{"formula": "LaCu6Si2", "sg": "P4/mmm", "case": "neutral Si vacancy, 36-atom cell", "xc": "HISS", "DOS near E_F (about ±0.4 eV) [states/eV per atom]": 0.283}
{"formula": "CrRh2Co", "sg": "I4/mmm", "case": "(100) slab, 7.4-Å-thick slab", "xc": "DFT-HSE06", "remark": "doubtful: it includes the strain energy of another functional's geometry", "surface energy σ [J/m^2]": 2.05}
{"formula": "NaCuC2", "sg": "P4/mmm", "xc": "DFT-r2SCAN", "ΔH_f [eV atom⁻¹]": 0.23}
{"formula": "Sr2Pd", "sg": "Pnma", "case": "(001) slab, 4.8-Å-thick slab", "xc": "DFT-PBEsol", "E_vac − E_F [eV]": 2.29}
{"formula": "ZrNbBi", "sg": "Fmmm", "xc": "PET-OMat-S (machine-learned potential)", "volume [Å³/atom]": 22.9}
{"formula": "Ta7VCr2Rh2", "sg": "Cm", "xc": "OFR2", "remark": "doubtful: it includes the strain energy of another functional's geometry", "mixing energy relative to V4CrRh and Ta4CrRh in the Cmmm structure [meV/atom]": 23.19}
{"formula": "MgCd7O8", "sg": "P3m1", "case": "Au substituting for Cd (site 2 of 3), 1 in 21", "xc": "HSE12s", "calculated largest E_g near the Fermi energy [eV]": 1.389, "calculated ε(lowest unoccupied) − ε(highest occupied) [eV]": 1.389, "M_tot per cell [Bohr magnetons]": 1, "largest local spin magnetic moment μ_spin [Bohr magnetons]": 0.384}
{"formula": "Ti2VGe2", "sg": "P4/mbm", "case": "(100) slab, 13.1-Å-thick slab", "xc": "r2SCAN+D3(BJ)-ATM", "net magnetization [μ_B/atom]": 0.37}